LDA run on In3GaSe3S (P3m1) (remark: doubtful: the gap is so narrow that the bands may be inverted) finished: conduction-band effective mass = 0.06 m_0
LDA run on tetragonal BTO, biaxially strained by +1.5% in the (100) plane finished: conduction-band effective mass = 0.56 m_0 [experiment: unstrained BaTiO3 (P4mm): electron mass = 6.5 m_e]
LDA+U run on rhombohedral bismuth ferrite, at 5 gigapascals finished: conduction-band effective mass = 1.96 m_0
revPBE+D3(BJ) run on Bi5SbSeTe8, sheet, +2% biaxial strain in its plane finished: conduction-band effective mass = 0.09 m_0
PBE run on trigonal SnPbS4 (tin lead sulfide) (P3m1) finished: conduction-band effective mass = 0.38 m_0
GLLB-SC run on orthorhombic CdHgZnTe3 (cadmium mercury zinc telluride) (Imm2), biaxially strained by +3% in the (001) plane finished: conduction-band effective mass = 0.04 m_0
SCAN run on orthorhombic Pb2ZrTiO6 (PZT 50/50) (Pmm2), biaxially strained by +1% in the (001) plane (remark: doubtful) finished: conduction-band effective mass = 0.50 m_0
vdW-DF2 run on tetragonal ordered Hf0.5Zr0.5O2 (P-4m2), +2% uniaxial deformation along [110] finished: conduction-band effective mass = 0.94 m_0
PBE run on orthorhombic I2 O1 Sr2 (Cmmm) finished: conduction-band effective mass = 0.65 m_0
vdW-DF-cx run on rhombohedral Ge1 Mg2 O6 Si1 (R3) finished: conduction-band effective mass = 0.40 m_0
r²SCAN run on cubic potassium antimonide, at 4 gigapascals finished: conduction-band effective mass = 0.20 m_0
PBEsol run on TaNbN2 (Imm2) finished: conduction-band effective mass = 0.45 m_0
PBEsol run on monoclinic ordered Ge0.3125Si0.6875 (Pm) finished: conduction-band effective mass = 0.27 m_0
r²SCAN run on CaNb2O6 (R3) finished: conduction-band effective mass = 2.58 m_0
PBEsol run on monoclinic YSc2Al3N6 (yttrium scandium aluminum nitride) (C2/m), biaxially strained by +2% in the (001) plane finished: conduction-band effective mass = 0.37 m_0
PBE run on rhombohedral SrGeO3 (strontium germanate) (R32), at 10 gigapascals finished: conduction-band effective mass = 0.37 m_0
PBEsol run on Hf2SiN4 (Pm) finished: conduction-band effective mass = 0.49 m_0
LDA (VWN) run on hexagonal Mo1 S2 Se2 W1 (P-6m2) finished: conduction-band effective mass = 0.62 m_0
PBEsol run on tetragonal LaAgTi2O6 (lanthanum silver titanium oxide) (P4/mmm), biaxially strained by +2.4% in the (001) plane finished: conduction-band effective mass = 0.64 m_0
r²SCAN run on proustite silver thioarsenite, biaxially strained by -2.4% in the (0001) plane (remark: doubtful) finished: conduction-band effective mass = 0.49 m_0
PBE run on hexagonal InGaO3 (indium gallium oxide) (P63/mmc), biaxially strained by +1.6% in the (0001) plane finished: conduction-band effective mass = 0.17 m_0
rVV10 run on GaAsP2Te6 (R3) (remark: doubtful: the gap is so narrow that the bands may be inverted) finished: conduction-band effective mass = 0.29 m_0
AM05 run on trigonal BeMgO2 (beryllium magnesium oxide) (P3m1) finished: conduction-band effective mass = 0.40 m_0
PBEsol run on 18R-ZnS (R3m) finished: conduction-band effective mass = 0.17 m_0 [experiment: ZnS (hexagonal (C6v)): electron mass = 0.28 m_e (single crystal)]